First-principles data

DD-PBE0 on HSE06 geometries gives a complex of a substitutional Al impurity at the Ti site and H in an interstitial position (Al_Ti–H_i) in anatase TiO2 (space group I41/amd) (charge +1, spin 1/2, about Cs symmetry, nucleus: Ti with 6 O at 1.85 to 2.08 Å, 2.08 Å from the atom with the most spin) (remark: a lower, rearranged state exists) an isotropic hyperfine parameter a for ⁴⁷Ti of 2.93 MHz, a ⁴⁷Ti anisotropic hyperfine coupling b (A∥ = a + 2b) of -0.19 MHz, a ⁴⁷Ti quadrupolar coupling constant of 20.0 MHz and a Voronoi spin population of the atom of -0.023 electrons.